Compound, System, Theory, ZPVE [eV]
gaseous GaFI2⁺, "doublet, cation of: fluorodiiodogallium", ωB97X-D3(BJ), 0.098